Calculated properties

amorphous SiO2 with 4.1 OH per nm², reaction BuSH → SBu* + H* (by S-H scission, opening one of the surface's Si-O bonds; BuSH = butanethiol), 1.45 nm² cell / r²SCAN+rVV10 (remark: one patch of a glass that a learned potential made; the slab has a lower form) / H–O separation at the saddle point for the bond that forms: 1.32 Å / S–Si separation at the saddle point for the bond that forms: 2.30 Å / S–H separation at the saddle point for the bond that breaks: 1.53 Å / O–Si separation at the saddle point for the bond that breaks: 1.89 Å / lower bound for the imaginary normal-mode frequency of the first-order saddle point: 1027 cm^-1